LDA run on CoNiGeSi in Pm, (001) plane strained biaxially by +1%, remaining dimensions unchanged finished: density of states within about 0.2 eV of the Fermi level = 0.361 states/eV per atom
BEEF-vdW run on Ru3Co5 in Pmm2 finished: density of states within about 0.2 eV of the Fermi level = 1.149 states/eV per atom, spin polarisation near the Fermi level = 4.71 %, largest spin moment on one atom = 1.608 μB
SG4 run on Ce-Ni-Cd compound CeNiCd in P6̄2m finished: density of states within about 0.2 eV of the Fermi level = 1.729 states/eV per atom
HSE06 run on tantalum tungsten sulfide (Ta₃WS₆) in R3 finished: density of states within about 0.2 eV of the Fermi level = 0.442 states/eV per atom
BEEF-vdW run on Mn-Fe-Pt-Co compound Mn₃Fe₃PtCo in P4mm, +0.75% (001) biaxial strain (remark: doubtful) finished: density of states within about 0.2 eV of the Fermi level = 1.238 states/eV per atom, spin polarisation near the Fermi level = -11.70 %, largest spin moment on one atom = 2.245 μB
PBEsol run on Hf₃Ti₃CoSeS in P6̄, (0001) plane strained biaxially by +1.6%, remaining dimensions unchanged finished: density of states within about 0.2 eV of the Fermi level = 0.620 states/eV per atom, energy relative to the unstrained cell = 8.637 meV/atom, mean in-plane stress, positive in tension = 5.042 GPa
PBEsol run on chromium niobium aluminum carbide (CrNb₂AlC₃) in R3m finished: density of states within about 0.2 eV of the Fermi level = 0.423 states/eV per atom
PBEsol run on W-Ni compound WNi₂ in Cmcm, +2% (001) biaxial strain finished: density of states within about 0.2 eV of the Fermi level = 0.737 states/eV per atom, energy relative to the unstrained cell = 15.10 meV/atom, mean in-plane stress, positive in tension = 9.858 GPa
r²SCAN run on Hf-Nb-Ga compound HfNb₂Ga₄ in Immm finished: density of states within about 0.2 eV of the Fermi level = 0.244 states/eV per atom
r²SCAN run on La-Co-Ga compound La₂Co₃Ga in R3̄m finished: density of states within about 0.2 eV of the Fermi level = 0.469 states/eV per atom
WC run on Mo-Rh-Pt compound MoRh₃Pt₄ in I4/mmm finished: density of states within about 0.2 eV of the Fermi level = 1.275 states/eV per atom
r²SCAN run on Sc-Rh-Sn-Al compound ScRhSnAl₄ in P4/mmm finished: density of states within about 0.2 eV of the Fermi level = 0.295 states/eV per atom, shear modulus (Hill average) = 53.21 GPa, Young's modulus (Hill average) = 136.5 GPa, elastic constant C11 = 202.1 GPa, elastic constant C12 = 50.18 GPa, elastic constant C13 = 60.06 GPa
PBEsol run on Sr-Mg-In compound Sr₂MgIn₃ in Cm finished: density of states within about 0.2 eV of the Fermi level = 0.422 states/eV per atom
r2SCAN+SOC run on scandium tin nitride (ScSn₂N₃) in P3̄m1 finished: density of states within about 0.2 eV of the Fermi level = 0.131 states/eV per atom
rev-vdW-DF2+SOC run on Ni-Co-Al compound Ni₃Co₄Al in P4/mmm, using the Ti₃Co₄Al cell parameters finished: density of states within about 0.2 eV of the Fermi level = 1.852 states/eV per atom, largest spin moment on one atom = 1.530 μB, largest orbital moment on one atom, in size = 0.097 μB
rMS-RPBEl run on LaNiSb2 in P4/nmm finished: density of states within about 0.2 eV of the Fermi level = 0.607 states/eV per atom
AM05 run on chromium platinum nickel phosphide (CrPt₄NiP) in P4/mmm finished: density of states within about 0.2 eV of the Fermi level = 0.889 states/eV per atom, spin polarisation near the Fermi level = 85.38 %, largest spin moment on one atom = 2.678 μB
PBEsol run on Fe-Co compound Fe₃Co₂ in P3̄m1 finished: density of states within about 0.2 eV of the Fermi level = 0.674 states/eV per atom, spin polarisation near the Fermi level = -53.48 %, largest spin moment on one atom = 2.725 μB, magnetocrystalline anisotropy per volume (positive for an easy axis) = -0.561 MJ/m³, orbital moment of the most magnetic element = 0.059 μB; vs experimental value: Fe0.6Co0.4 (alloy): magnetic anisotropy constant 0.0045 MJ/m³ (293 K, K1; composition in %)
rVV10 run on GeWS₂Se₂ in C2/m finished: density of states within about 0.2 eV of the Fermi level = 0.423 states/eV per atom
rMS-RPBEl run on SnVS₂Se₂ in P3̄m1 finished: density of states within about 0.2 eV of the Fermi level = 0.298 states/eV per atom, spin polarisation near the Fermi level = 82.53 %, largest spin moment on one atom = 1.443 μB
v2-sregTM run on Y-Ru-Ni compound YRu₃Ni₂ in P6/mmm, using the YFe₃Ni₂ cell parameters finished: density of states within about 0.2 eV of the Fermi level = 0.858 states/eV per atom, largest spin moment on one atom = 0.000 μB
LDA run on Ba-Zn-Ga-In compound BaZnGa₂In in I4̄m2 finished: density of states within about 0.2 eV of the Fermi level = 0.338 states/eV per atom
AM05 run on hafnium indium nitride (Hf₂InN) in R3m finished: density of states within about 0.2 eV of the Fermi level = 0.371 states/eV per atom, mean Fermi velocity = 4.685 10⁵ m/s
LDA run on Cr-Fe-Ir compound CrFeIr₂ in Pmmm, +1% (001) biaxial strain finished: density of states within about 0.2 eV of the Fermi level = 1.116 states/eV per atom, mean Fermi velocity = 3.383 10⁵ m/s, spin polarisation near the Fermi level = 3.43 %, largest spin moment on one atom = 1.759 μB, magnetocrystalline anisotropy (positive for an easy axis) = -0.185 meV/atom, magnetocrystalline anisotropy per volume (positive for an easy axis) = -2.380 MJ/m³
LDA run on Mo-Cr compound Mo₅Cr₃ in Cmmm finished: density of states within about 0.2 eV of the Fermi level = 0.711 states/eV per atom
PBEsol run on Hf-Rh compound HfRh₅ in Cmmm, +0.5% (001) biaxial strain finished: density of states within about 0.2 eV of the Fermi level = 1.156 states/eV per atom, energy relative to the unstrained cell = 0.892 meV/atom, mean in-plane stress, positive in tension = 1.889 GPa
HSE06 run on Sr-Pt-Al compound Sr₂PtAl in R3m finished: density of states within about 0.2 eV of the Fermi level = 0.665 states/eV per atom, mean Fermi velocity = 5.311 10⁵ m/s
r²SCAN run on V-Nb-Mo-Al compound VNb₃Mo₃Al in R3 finished: density of states within about 0.2 eV of the Fermi level = 0.668 states/eV per atom
r²SCAN run on Nb5Pb in Cmmm, +2.4% shear strain between [001] and [100] finished: density of states within about 0.2 eV of the Fermi level = 0.790 states/eV per atom, energy relative to the unstrained cell = 2.468 meV/atom, shear stress = 1.772 GPa
PBEsol run on Cu-In-Ni-Sn compound CuInNiSn₂ in P3m1 finished: density of states within about 0.2 eV of the Fermi level = 0.403 states/eV per atom
rSCAN run on TiIr in Pm-3m finished: density of states within about 0.2 eV of the Fermi level = 1.516 states/eV per atom, mean Fermi velocity = 3.491 10⁵ m/s
r²SCAN run on Fe2Co5 in R-3m finished: density of states within about 0.2 eV of the Fermi level = 0.742 states/eV per atom, spin polarisation near the Fermi level = -65.53 %, largest spin moment on one atom = 2.851 μB